Simulation summary

Within PBEsol, the V_Hf⁰ defect in C2HfTa (No. 166) (28-atom simulation cell) is found to have a density of states within about 0.4 eV of the Fermi energy of 0.215 states/eV per atom.
TaW6 (No. 139) was studied in AM05, where its density of states within about 0.4 eV of the Fermi energy equals 0.395 states/eV per atom.
Within PBEsol, Ge substituting for Al in B2 IrAl (Pm-3m) (1 in 16) (remark: doubtful) is found to have a density of states within about 0.4 eV of the Fermi energy of 0.354 states/eV per atom.
ordered Hf0.5Ti0.5Si2 (No. 6) was studied in PBE, where its density of states within about 0.4 eV of the Fermi energy equals 0.268 states/eV per atom.
Within PBE+D3(BJ), WTaS2Se2 (P-6m2) (remark: doubtful) is found to have a density of states within about 0.4 eV of the Fermi energy of 0.386 states/eV per atom.
Within PBEsol, the Au_Sb⁰ defect (site 3 of 3) in AuCuSb4Y2 (No. 115) (32-atom simulation cell) is found to have a density of states within about 0.4 eV of the Fermi energy of 0.327 states/eV per atom.
The Sb_S defect in S2V (No. 164) (with 25% antimony) was studied in PBE, where its density of states within about 0.4 eV of the Fermi energy equals 0.683 states/eV per atom, its spin polarization near EF equals 10.28 %, its net spin magnetic moment per cell equals 0.754 μ_B and its highest spin magnetic moment among all atomic sites equals 0.381 μ_B.
Within PBE, vanadium at the W position in HfO4W (No. 65) (1 out of 4) is found to have a density of states within about 0.4 eV of the Fermi energy of 0.659 states/eV per atom.
The Al_Si defect (site 1 of 8) in Si4Sn3 (No. 160) (with 12.5% aluminum) was studied in vdW-DF2, where its density of states within about 0.4 eV of the Fermi energy equals 0.196 states/eV per atom.
The P_N defect in CHf2NZr (No. 160) (1 out of 7) was studied in LAK (remark: doubtful: the average over energy may be far from the value at the Fermi level itself, and can even change the other way), where its density of states within about 0.4 eV of the Fermi energy equals 0.429 states/eV per atom.
AlB2-type B2Nb (No. 191) (biaxially strained by +1.2% in the (0001) plane) was studied in r2SCAN, where its density of states within about 0.4 eV of the Fermi energy equals 0.318 states/eV per atom.
Al2CuIr (No. 47) (biaxially strained by -3% in the (100) plane) was studied in PBE, where its density of states within about 0.4 eV of the Fermi energy equals 0.329 states/eV per atom.
A neutral Sn-on-Pt antisite in fluorite-type PtSn2 (Fm-3m) (24-atom cell) was studied in r2SCAN (remark: doubtful), where its density of states within about 0.4 eV of the Fermi energy equals 0.422 states/eV per atom.
The Li_i⁰ defect in NbSe4W (No. 59) (24-atom simulation cell) was studied in LDA (remark: doubtful), where its density of states within about 0.4 eV of the Fermi energy equals 0.377 states/eV per atom.
Within SCAN, the I_Se defect in Se (No. 221) (1 out of 64) is found to have a density of states within about 0.4 eV of the Fermi energy of 0.504 states/eV per atom.
Within PBEsol, Ba2O6TaTi (No. 123) is found to have a density of states within about 0.4 eV of the Fermi energy of 0.219 states/eV per atom.